DFT results

| Formula | Space group | Functional | Remark | Result |
|---|---|---|---|---|
| BaAgAuSnSe4 | C2 | r²SCAN+rVV10 and r²SCAN | - | largest longitudinal component of the piezoelectric stress tensor in any direction 0.25 C/m2; largest longitudinal piezoelectric modulus d 14.2 pC/N; largest shear component of the piezoelectric strain tensor 31.8 pC/N; hydrostatic piezoelectric strain coefficient (magnitude) 1.2 pC/N; piezoelectric voltage constant g_33 maximized over crystal orientation 120 mV m/N; (k_t²)_max 1.3 % |
| SrGeO4H2 | I-42d | DFT (r2SCAN) | has imaginary modes | electronic dielectric constant 2.93; RI 1.71; birefringence 0.041; optical reflectivity at photon energies below E_g 0.069; α_e 8.44 Å³ per formula unit; maximum polar-mode LO frequency ω_LO 1419 cm⁻¹ |